First-principles data

At the harmonic transition-state theory on r2SCAN+rVV10//rev-vdW-DF2 level, Ti(CH3)(NH3)Cl3* dissociation into Ti(CH3)Cl3* and NH3* on the N/Ti-terminated TiN(100) surface (remark: the same calculation in rev-vdW-DF2 missed its lab check on barriers; only an estimate, as no saddle converged) shows a log₁₀ of the forward rate constant k_f (s⁻¹) at 200 °C of 6.3, a log₁₀ of the forward rate constant k_f (s⁻¹) at 300 °C of 7.8 and a log₁₀ of the forward rate constant k_f (s⁻¹) at 400 °C of 8.8. According to rev-vdW-DF2, the surface reaction Ta(CH3CH(CH2)CH3)F4(ads) + H(ads) → TaF4(ads) + CH3CH(CH3)CH3(ads) on aluminum-terminated Al3Ta(110) (remark: this method puts whole depositions too far uphill) has a reaction energy with each species adsorbed separately of -0.77 eV. According to ωB97M-V//ωB97X-D3(BJ), the gas-phase dissociation Hf(OEt)2⁻ → Hf(OEt) + OEt⁻ (remark: not checked against measurements) has an energy of dissociation at 0 K of 3.65 eV. According to r2SCAN, an additional aluminum atom in the amorphous Ni50Ta50 matrix (inserted into the largest voids, then relaxed, average over sites) (remark: a learned potential made the glass) has a net Bader charge on Al in the relaxed resting position of 1.13 e, an Al Bader volume at the local minimum of 8.9 Å^3, a magnetic moment of Al at rest of 0.0 μ_B and a separation of the aluminum atom from its closest neighbor in the relaxed state of 2.34 Å. According to LDA on r2SCAN+rVV10 geometries, the short-circuited TiN(111)/Pca2_1-Hf0.5Zr0.5O2(001)/TiN(111) heterostructure with each electrode terminated by its Ti plane (8 cation planes thick, ordered alloy, rock-salt TiN strained to fit the film, abrupt single-domain model, polarization counted from cubic fluorite, with 1/2 O removed for each outermost cation at its top interface, polarized away from the top interface) (remark: not checked against measurements; the film became distorted at an interface; the reference film became distorted at an interface; includes any change in the interface's reconstruction) has a relative formation energy ΔE_f (stoichiometric interface as zero, O2 reservoir at 0 K, uncorrected) of 5.79 eV per O removed. At the r2SCAN on HSE06 geometries level, substitutional O on the C site in 4H-SiC (4H polytype, charge +1, spin 1/2, on the hexagonal site of C, about Cs symmetry, nucleus: Si with 4 C at 1.88 to 1.89 Å, 3.09 Å from the atom with the most spin, mean of 2 alike) shows a net spin within the atom's Voronoi cell of 0.011 electrons. According to LAK on r2SCAN geometries, an O atom (bonded to 2 In, 1 Ga and 1 Zn; 2.63 Å from the defect) at an O vacancy holding one H (charge +1; as H on metal; the missing O was bonded to 2 In and 2 Zn; nearest metals In at 2.0 Å, Zn at 2.2 Å, In at 2.2 Å, Zn at 2.3 Å and Ga at 3.4 Å) in InGaZnO4 (amorphous, low density, 5.24 g/cm³) (remark: such values missed their lab check; a learned potential made the glass) has a ¹⁷O quadrupolar coupling constant C_Q of 2.23 MHz. According to PW6B95-D3(BJ)//ωB97X-D3(BJ), TaCl5 + (CH3)3CNH2 → Ta((CH3)3CNH)Cl4 + HCl (protonolysis, gas phase) (remark: the same calculation in ωB97M-V missed its lab check on transition metals' reaction enthalpies) has a molar reaction enthalpy Δ_rH at T = 298 K of 17.0 kJ/mol. According to PBE0-D3(BJ)//ωB97X-D3(BJ), the electron-induced heterolytic cleavage TeBr2 → TeBr⁺ + Br⁻ in the gas phase (remark: not checked against measurements) has a thermodynamic threshold (T = 0 K) of 7.48 eV. According to r2SCAN+rVV10, Gd-doped wurtzite GaN with Gd on 8.33% of cation sites ((0001) thin film under +1% biaxial strain, one quasirandom Ga44Gd4N48 supercell, monodomain state) has a frozen-ion piezoelectric constant e33 of -0.84 C/m², an e33 (internal-strain contribution) of 2.04 C/m² and a frozen-ion elastic constant C33 of 410 GPa. According to PBEsol ΔSCF on HSE06 geometries, a Ga atom (bonded to 4 N at 1.89 to 2.33 Å and 1 H at 1.94 Å; bonded to the added H; 1.7 Å into the Al0.25Ga0.75N from the interface at the N face (000-1) of GaN) at interstitial H (charge +1; 0.2 Å into the GaN from the interface at the N face (000-1) of GaN) in a stack of epitaxial Al0.25Ga0.75N constrained to the in-plane lattice of its GaN(0001) substrate (remark: atoms' shifts narrowly missed their lab check; one small model of the interface; the alloy is an ordered stand-in) has a Ga 2p core-level shift relative to the same atom in the defect-free structure of 1.05 eV, an initial-state component of the Ga 2p CLS vs. the same atom in the defect-free cell of 1.18 eV and a final-state relaxation contribution to the Ga 2p BE shift vs. the same atom with no defect of -0.13 eV. According to transition-state theory on rev-vdW-DF2//r2SCAN+rVV10, the ligand transfer F* + SiHCl(CH3)2 → Cl* + SiHF(CH3)2, which hands Cl to a top Al atom (originally bonded to 5 F) on five-coordinate site of α-AlF3(01-12) (surface unit cell of 1.92 nm²) (remark: r2SCAN+rVV10 missed its lab check on barriers; the products lie above the transition state) has a base-10 logarithm of the forward rate per unoccupied site in s⁻¹, from the gas at 1 Torr, 150 °C of 2.8, a base-10 logarithm of the forward rate per unoccupied site in s⁻¹, from the gas at 1 Torr, 250 °C of 2.3, a base-10 logarithm of the forward rate per unoccupied site in s⁻¹, from the gas at 1 Torr, 350 °C of 1.9, a log10 of the first-order rate constant in s⁻¹ for reaction of the adsorbed reactant at 150 °C of 4.9, a log10 of the first-order rate constant in s⁻¹ for reaction of the adsorbed reactant at 250 °C of 6.3 and a log10 of the first-order rate constant in s⁻¹ for reaction of the adsorbed reactant at 350 °C of 7.2.